{"formula": "monoclinic Cs2SnGeCl6", "sg": "Pm, no. 6", "xc": "DFT-LDA", "formation energy per atom [eV per atom]": -1.55}
{"formula": "rhombohedral Sc3BiO6", "sg": "R32, no. 155", "case": "R3 configuration, 38% heteroatomic pairs", "xc": "DFT (PBEsol)", "formation energy per atom [eV per atom]": -3.01}
{"formula": "hexagonal ordered W0.5Mo0.5Ru3", "sg": "P-6m2, no. 187", "xc": "PET-OMAD-S (machine-learned potential)", "formation energy per atom [eV per atom]": -0.08}
{"formula": "monoclinic NaMg4LaAs4", "sg": "P2/m, no. 10", "xc": "PET-OMat-S+D3(BJ) (machine-learned potential)", "formation energy per atom [eV per atom]": -0.83}
{"formula": "tetragonal TiNb3Ir8", "sg": "P-4m2, no. 115", "xc": "LAK", "remark": "doubtful: it includes the strain energy of another functional's geometry", "formation energy per atom [eV per atom]": -0.34}
{"formula": "Li3Co3OF7", "sg": "Cm", "xc": "PBE+U", "formation energy per atom [eV per atom]": -2.53}
{"formula": "monoclinic In2Al2P3Sb", "sg": "Pm, no. 6", "xc": "MACE-MPA-0 (machine-learned potential)", "formation energy per atom [eV per atom]": -0.26}
{"formula": "monoclinic Ga2AlNAs2", "sg": "Cm, no. 8", "xc": "DFT (PBEsol)", "formation energy per atom [eV per atom]": -0.35}
{"formula": "cubic KTiH3", "sg": "Pm-3m, no. 221", "xc": "PET-OMat-S (machine-learned potential)", "remark": "not the ground state", "formation energy per atom [eV per atom]": -0.07}
{"formula": "orthorhombic ordered In0.75Ga0.25Sb", "sg": "Pmm2, no. 25", "xc": "RPBE", "formation energy per atom [eV per atom]": -0.17}
{"formula": "SbAl5PAs5", "sg": "Cm", "xc": "r2SCAN meta-GGA", "formation energy per atom [eV per atom]": -0.42}
{"formula": "orthorhombic InCuS", "sg": "Cmme, no. 67", "xc": "DFT-LDA", "formation energy per atom [eV per atom]": -0.03}
{"formula": "rhombohedral Sn2CGe", "sg": "R3m, no. 160", "xc": "rSCAN", "remark": "doubtful: it includes the strain energy of another functional's geometry", "formation energy per atom [eV per atom]": 0.66}
{"formula": "tetragonal Tm12Fe2Pb3", "sg": "I4/mmm, no. 139", "xc": "DFT (PBE)", "formation energy per atom [eV per atom]": -0.23}
{"formula": "Ti2CO", "sg": "R-3m", "xc": "DFT (PBE)", "formation energy per atom [eV per atom]": -1.80}
{"formula": "monoclinic WMoS2Te2", "sg": "Pm, no. 6", "xc": "PET-MAD-S 1.6 (machine-learned potential)", "remark": "doubtful: it includes the strain energy of another functional's geometry", "formation energy per atom [eV per atom]": -0.53}
{"formula": "cubic VSe", "sg": "Fm-3m, no. 225", "case": "relaxed from the rocksalt structure", "xc": "DFT (PBEsol)", "remark": "not the ground state", "formation energy per atom [eV per atom]": -0.31}
{"formula": "orthorhombic La2Ga2P2SbAs", "sg": "Pmm2, no. 25", "xc": "SevenNet-0 (machine-learned potential)", "formation energy per atom [eV per atom]": -0.50}
{"formula": "ZnSiBi2", "sg": "P3m1", "xc": "PET-MAD-S 1.6 (machine-learned potential)", "formation energy per atom [eV per atom]": 0.22}
{"formula": "trigonal ZnCd5Te6", "sg": "P31m, no. 157", "xc": "PBEsol+D3", "remark": "doubtful: it includes the strain energy of another functional's geometry", "formation energy per atom [eV per atom]": -0.32}
{"formula": "trigonal Cu2InGaO4", "sg": "P-3m1, no. 164", "xc": "DFT (PBEsol)", "formation energy per atom [eV per atom]": -1.24}
{"formula": "rock-salt ScN", "sg": "Fm-3m", "measured": "formation enthalpy -297.9 kJ/mol (NaCl type, 298 K)", "xc": "PW91", "formation energy per atom [eV per atom]": -1.97}
{"formula": "Zr3AlC2 MAX phase", "sg": "P63/mmc", "xc": "MACE-MPA-0 (machine-learned potential)", "formation energy per atom [eV per atom]": -0.76}
{"formula": "trigonal V2NbN3", "sg": "P-3m1, no. 164", "xc": "r2SCAN meta-GGA", "remark": "doubtful: it includes the strain energy of another functional's geometry", "formation energy per atom [eV per atom]": -1.14}